* CaPtGe(210) in Pnma: PBEsol surface formation energy 1.1 J/m²
* PdAlSn(100) in F-43m: r2SCAN surface formation energy 1.1 J/m²
* Bi3SiS6(130) in Cmc21: r2SCAN+rVV10 (remark: perhaps lowered by a distortion) surface formation energy 0.3 J/m²
* Mg4PdAl3Cr4S16(010) in P2/m: r2SCAN surface formation energy 0.9 J/m²
* Hf5ZrC4(11-2) in C2/m: r2SCAN surface formation energy 1.9 J/m²
* double perovskite Ba2MgTeO6(311): r2SCAN+rVV10 surface formation energy 1.6 J/m²
* LiAsSe2(310) in Cc: r2SCAN surface formation energy 0.2 J/m²
* Ag2CuSbTe4(211) in I-42m: r2SCAN surface formation energy 0.2 J/m²
* PbMgO3(11-26) in R-3: r2SCAN surface formation energy 1.2 J/m²
* PaAu2 in P6/mmm, (11-22) surface: r2SCAN+rVV10 surface formation energy 1.7 J/m²
* Ir3Zn(10-10) in P63/mmc: r2SCAN surface formation energy 1.9 J/m²
* ThTiO4 in I41/amd, (100) surface: r2SCAN+rVV10 surface formation energy 0.9 J/m²
* BaSr7Ta16O48(20-1) in Cm: r2SCAN surface formation energy 1.1 J/m²
* Ni5B2 in C2/c, (311) surface, no spin: RPBE surface formation energy 2.0 J/m²
* MnPt6Zn5(131) in Cmmm: r2SCAN surface formation energy 1.7 J/m²
* Fe3Al2Ge in P63/mmc, (11-20) surface: r2SCAN surface formation energy 1.7 J/m²
* γ-TiAl in P4/mmm, (001) surface: r2SCAN+rVV10 surface formation energy 2.5 J/m²
* BaPd3Ag2(130) in Cmmm: r2SCAN surface formation energy 1.1 J/m²
* TeS4O14(010) in P21/c: r2SCAN+rVV10 surface formation energy 0.2 J/m²
* MgMnTi2O6(01-12) in R3: r2SCAN surface formation energy 1.3 J/m²
* CS2(201) in Cmce: r2SCAN+rVV10 surface formation energy 0.1 J/m²
* Fe11Ru5(201) in P4/mmm: r2SCAN surface formation energy 2.7 J/m²
* Ba3Sc4O9(01-15) in R-3: r2SCAN surface formation energy 1.2 J/m²
* La5AgS8(112) in I-4: r2SCAN surface formation energy 0.7 J/m²